DFT results

Zr3HfCN3 (No. 123) by r²SCAN+SOC => calculated bandgap 0.00 eV
C3Se8 (P-1), at 1 GPa by r²SCAN+D3(BJ) => calculated bandgap 1.11 eV
C10H6Cl2AuI4N2 (No. 2), (001) plane strained biaxially by -2% by r²SCAN+rVV10 => calculated bandgap 0.00 eV
GeSb2Se4 (No. 119) by HSE06 => calculated bandgap 0.00 eV
Cr4Zn2CO (No. 164) by LDA (remark: not the ground state; doubtful) => calculated bandgap 0.00 eV
ordered Hf0.5Ti2.5C2 (No. 156), external pressure of 4 GPa by r2SCAN => calculated bandgap 0.00 eV
ordered TiSnS2.5Se1.5 (No. 156), lattice fixed to that of Hf2Sn2S5Se3 by HSE06+D3 => calculated bandgap 1.04 eV
TiSnTaS6 (No. 156), lattice fixed to that of TiSnTaSe6 by rVV10 => calculated bandgap 0.00 eV